Simulation summary

| Compound | Symmetry | Case | Theory | Result |
|---|---|---|---|---|
| GaSH | P1 | - | rev-vdW-DF2 | lattice parameter along the a axis 3.597 Å; lattice parameter b 3.597 Å; c-axis lattice parameter 10.30 Å; crystal density 2.956 g/cm^3; average nearest-neighbour interatomic distance 1.816 Å |
| K₂Te₅ | C2/m | - | r²SCANh | atomic volume 37.9 Å^3/atom |
| WMoO₆ | P3m1 | P3m1 atomic arrangement with 33% mixed pairs | HSE06 hybrid DFT | energy relative to the ordered R3m structure -0.688 meV/atom |
| C4Cl3CoO4Ge | R3 | at 2 GPa | r²SCAN+D3(BJ) | calculated direct gap E_g,dir 3.365 eV |
| Ir₃Pt₄Cu | P4/mmm | - | r²SCAN+rVV10 | density of states N(E) averaged over approximately E_F ± 0.2 eV 1.256 states/eV per atom |
| C₄H₄Cl₂ | P1̄ | - | HSE06+D3 | calculated direct gap E_g,dir 3.908 eV; direction-averaged hole mass m_h (harmonic mean) 3.345 m_0 |
| ScZr₈ | P6/mmm | - | DFT (PBEsol) | atomic volume 22.2 Å^3/atom |
| Sn₅Ge₆C | P3m1 | - | r2SCAN meta-GGA | E_form 0.37 eV atom⁻¹ |
| Pt5NiPdSi2 | I-4m2 | -0.5% biaxial strain in the (001) plane | r2SCAN meta-GGA | atomic volume 15.8 Å^3/atom |
| BaSrO4 | C2/m | at 4 GPa | DFT (PBEsol) | optical transition energy (median) 9.604 eV |
| NaBaHgBi | F4̄3m | +1.5% equibiaxial strain in (111), other strain components zero | HSE06 hybrid DFT | calculated band gap E_g 1.05 eV |
| Ga₂SSeTe | Cm | - | DFT (PBEsol) | Θ_D (elastic) 217.4 K; direction-averaged hole mass m_h (harmonic mean) 0.588 m_0 |